First-principles data

O vacancy with added NH near the a-Al₂O₃/a-InGaZnO₄ interface, 0.2 angstroms inside the InGaZnO₄ (amorphous) from interface 1 | r²SCAN (remark: one site in one model; a lower structure may be missing; includes a wider rearrangement of the stack; not checked against measurements) | binding energy with respect to a gas-phase NH radical, positive when bound, with charge q = +2 before and after: 2.42 eV
an O vacancy with added NH near the interface of amorphous SiO2 on amorphous InGaZnO4, 6.4 Å into the amorphous InGaZnO4 from interface 1 | HSE (remark: one site in one model; a nearby site is lower; a lower state of another sort isn't counted; a lower structure may be missing; not checked against measurements) | binding energy of NH relative to the free radical (Fermi energy at the a-InGaZnO₄ conduction-band minimum, positive if favourable): 4.62 eV